Simulation summary

Compound	Space group	System	Theory	Remark	Result
gas-phase reaction SiH3(NSi2H6) → SiH(NSi2H6) + H2	-	NSi2H6: disilylamido	r2SCAN-D4//PBE0-D3(BJ)	-	molar enthalpy of reaction, Δ_rH_m, at 298 K 187.0 kJ mol⁻¹
surface reaction CH2CHC(O)CHCHCHC* + O* ⟶ CH2CHC(O)CHCCHC* + OH* on the Ni(111) slab	-	-	harmonic transition-state theory on r2SCAN+rVV10//rev-vdW-DF2	the same calculation in rev-vdW-DF2 missed its lab check on barriers; close to its periodic image, so may depend on the cell's size	log10 of the forward rate constant in s⁻¹ at 200 °C, per site at unit coverages -0.6; log10 of the forward rate constant in s⁻¹ at 300 °C, per site at unit coverages 1.8; log10 of the forward rate constant in s⁻¹ at 400 °C, per site at unit coverages 3.6
ring fragment cyclo[CH(SiI2)CHCHCHCH] adsorbed on the Si-terminated NbSi2(10-12) facet	-	-	rev-vdW-DF2	a bond is so stretched that an adsorbate may be little more than its pieces; some starts fell apart, so it may be short-lived	length of the Si–I bond in the adsorbed state 2.66 Å; length of the Si–C bond in the adsorbed state 1.90 Å; longest intra-adsorbate C-C bond length 1.55 Å
cubic rhodium	Fm-3m, cubic	Cr replacing Rh at the coherent twin interface with (111) twin plane	RPBE on r2SCAN geometries	not checked against measurements	segregation energy at the site closest to the fault plane (negative = bound) -0.022 eV; minimum segregation energy among sites near the fault, negative if attractive -0.058 eV
the gas-phase ion-pair formation e⁻ + C7F8 → C6F5⁻ + CF3⁺ + e⁻	-	parent molecule: octafluorotoluene	PBE0-D3(BJ)//ωB97X-D3(BJ)	not checked against measurements	thermodynamic threshold energy at 0 K 10.50 eV
O dangling bond (backed by one Si) near the interface of SiO2 on Si(001)	-	4.0 Å into the amorphous SiO2 from interface 1, Fermi level at the VBM of Si, against H2 molecules	r2SCAN	one site in one model; not checked against measurements	E_f from the H-passivated site, q = -1 1.97 eV
InGaZnO4 (amorphous, low density, 5.24 g/cm³)	-	Ga atom (bonded to 4 O at 1.82 to 1.87 Å) (the 3rd highest in coupling of 3 such), defect-free, quenched sample 4	LAK on r2SCAN geometries	such values missed their lab check; a learned potential made the glass	⁷¹Ga quadrupole coupling constant (C_Q) 12.7 MHz
three-pulse thermal ALD process for CoAl with Co(CO)3(NO) first, AlI3 second and H2 third on Al- and Co-co-terminated CoAl(110)	-	doses: 10 Pa for 2 s then 100 Pa for 10 s then 100 Pa for 10 s, with 5 s purges	a mean-field microkinetic model on RPBE//rev-vdW-DF2 (worse than guessing on published processes)	this model missed its lab check; growth from the precursor alone may be false; the model has no sink for the precursor's carbon, so any that stays limits growth; saturation is unsure, as dense layers rebuild the surface; self-limited growth, off the film's composition, with solid AlN favoured	net Al gain per ALD cycle at a substrate temperature of 300 °C 0.11 atoms/nm²; net Co gain per ALD cycle at a substrate temperature of 300 °C 1.4 atoms/nm²
amorphous indium-zinc oxide (1:2 In:Zn)	-	O atom (bonded to 4 Zn; 3.05 Å from the defect) at an O vacancy holding two H (charge 0; as two H on metals; the missing O was bonded to 4 In; nearest metals In at 2.3 Å, In at 2.6 Å, In at 2.6 Å, In at 2.8 Å and Zn at 3.0 Å)	r2SCAN	not checked against measurements; a learned potential made the glass; with the core hole its sign may differ	initial-state chemical shift of the O 1s binding energy from its mean in the defect-free film -0.15 eV; initial-state oxygen 1s core-electron binding energy minus that of the same atom without the defect -0.33 eV
a-Si3N4 with an areal density of 4.3 per nm² for NH2 and 4.3 per nm² for NH	-	reaction [C5HF6O2]* + RuO4 → [C5HF6O2]O2RuO2* at a full inhibitor layer of hexafluoroacetylacetone (enol) (bound by Hhfac + NH2* → C5HO2F6* + NH3; 1.7 per nm²), 1.16 nm² cell, gas at 10 Pa	transition-state theory on r2SCAN+rVV10	not checked against measurements; its edge-sharing tetrahedra may be unusually reactive; its electronic state is in doubt; one patch of a glass that a learned potential made; the slab has a lower form; with estimated vibrations	lg(k_rev/s⁻¹), T = 250 °C 1.3
Hg–Hg pair (neutral atoms, isolated)	-	lowest electronic state found, relative to the separate atoms	scalar-relativistic LDA	not checked against measurements	two-body interaction energy at 2.8 Å separation -0.176 eV; two-body interaction energy at 3 Å separation -0.222 eV
gaseous SiMe2(NHSiMe3)	-	name: dimethyl(trimethylsilylamido)silicon	binary-encounter-Bethe (BEB) theory on Hartree-Fock orbitals with an ωB97M-V threshold	not checked against measurements	8 eV total electron ionisation (EI) cross-section 0.351 Å²; 10 eV total electron ionisation (EI) cross-section 0.777 Å²; 12 eV total electron ionisation (EI) cross-section 1.32 Å²; 15 eV total electron ionisation (EI) cross-section 3.14 Å²; 20 eV total electron ionisation (EI) cross-section 8.53 Å²; 30 eV total electron ionisation (EI) cross-section 16.1 Å²
Mo(CH3NCH2)* on Mo(111)	-	-	rev-vdW-DF2	-	shortest Mo(adsorbate)–Mo(surface) bond length 2.43 Å; shortest C–Mo bond length between adsorbate and surface 2.27 Å; shortest N–Mo bond length between adsorbate and surface 2.16 Å; r_max(C–H), adsorbate-internal bonds 1.14 Å; length of the Mo–N bond in the adsorbed state 2.19 Å; r_max(C–N), adsorbate-internal bonds 1.48 Å
orthorhombic Ca1 Cd2 Pd1	Pnma, orthorhombic	r2SCAN structure, axes c < a < b	HSE06 + Boltzmann transport with a constant mean free path	not checked against measurements	three-axis average of the transverse orbital MR at a field-mean free path product of 100 T nm 4.6 %; three-axis average of the transverse orbital MR at a field-mean free path product of 1000 T nm 85 %; orbital contribution to the longitudinal magnetoresistance at Bλ = 100 T nm, averaged over x, y and z 2.2 %; orbital contribution to the longitudinal magnetoresistance at Bλ = 1000 T nm, averaged over x, y and z 35 %
hydroxylated monoclinic HfO2(-111), with 2.3 terminal OH and 2.3 bridging OH per nm², after adsorbing 3.1 HCl per nm²	-	removal of one surface atom as H2O(g), 1.31 nm² cell	HSE06//r2SCAN+rVV10	not checked against measurements; a rebuilt layer, which a real surface needn't reach; an upper bound	E_removal (easiest site found, any ligands from the surface) 1.06 eV
AlMe3 adsorbed on TiN(111), with a full layer of F in the places of the next N	-	coverage 1.08 per nm², intact	r2SCAN+rVV10	an idealized termination	Bader charge on the adsorbate (net, positive for electron loss) 0.05 e; adsorption-induced work function change 0.53 eV